DFT results

When triclinic C6H16O14 (space group P-1) (biaxially strained by -1.5% in the (001) plane) is calculated with HISS, the effective mass of electrons is 0.68 m0.

We ran GGA-PBEsol on chalcopyrite copper aluminum ditelluride (biaxially strained by +3% in the (001) plane, cell otherwise fixed) and found that its effective mass of electrons is 0.09 m0.

When monoclinic hafnium silver zinc fluoride (Hf2Ag2ZnF14) (space group C2/m) is calculated with GGA-PBEsol (remark: doubtful: the gap is so narrow that the bands may be inverted), the effective mass of electrons is 1.47 m0.

When cubic Cu4I3Cl (space group P-43m) (biaxially strained by -1% in the (001) plane) is calculated with GLLB-SC, the effective mass of electrons is 0.21 m0.